First-principles data

Within ωB97X-D3(BJ), the homogeneous gas reaction in which HfF₄ and GeH₄ swap ligands to yield HfHF₃ and GeH₃F is found to have a Hf-H distance (new bond, first product) of 1.85 Å, a Mayer bond order (MBO) of the newly formed Hf–H bond in the first product of 0.97, a Hirshfeld partial charge on the Hf atom of the first product of 0.96 e, a distance between the newly bonded Ge and F atoms in the second product of 1.75 Å, a Mayer bond index for the Ge-F bond formed in the second product of 0.92 and a q_Hirshfeld(Ge) in product 2 of 0.41 e.
the gas-phase ligand exchange HfI4 + SiH2Cl2 → HfHI3 + SiHCl2I was studied in ωB97X-D3(BJ), where its Hf-H distance (new bond, first product) equals 1.82 Å, its Mayer bond order (MBO) of the newly formed Hf–H bond in the first product equals 0.99, its Hirshfeld partial charge on the Hf atom of the first product equals 0.46 e, its distance between the newly bonded Si and I atoms in the second product equals 2.40 Å, its Mayer bond index for the Si-I bond formed in the second product equals 1.21 and its q_Hirshfeld(Si) in product 2 equals 0.30 e.